DFT results

- Zn₃B₄Sb₅ (P1, No. 1): the learned potential PET-MAD, at its own relaxed structure and not DFT's volume after relaxation with a machine learning potential 19.84 Å^3/atom, formation energy from a machine learning potential at its own optimized geometries 0.039 eV/atom, MLIP energy above competing phases (MLIP-relaxed structures) 102 meV per atom
- Ni₂SiO₅ (Pm, No. 6): r2SCAN+U density 4.05 g/cm³, energy above the lowest-energy combination of other phases 33 meV per atom